Calculated properties

protolysis reaction Al(CH₃)₂Cl(g) + HN(CH₃)₂(g) → Al(N(CH₃)₂)(CH₃)₂(g) + HCl(g) by ωB97X-D3(BJ) -> reacting Al-Cl bond length in reactant 1 2.11 Å, MBO of the reacting Al–Cl bond in reactant 1 1.14, net charge on the Al atom in reactant 1 by Hirshfeld partitioning 0.58 e, H–N interatomic distance for the bond undergoing reaction in the second reactant 1.01 Å, second-reactant Mayer bond order for the H–N bond that undergoes reaction 0.98
gaseous AlCl2(OCH2CF3)⁻, doublet, anion of: dichloro(2,2,2-trifluoroethoxo)aluminium by ωB97X-D3(BJ) -> central atom–ligand distance d(Al–Cl) 2.205 Å, r(Al-O) 1.761 Å, Cl–Al–Cl valence angle 106 deg, bond angle ∠(Cl–Al–O) 106 deg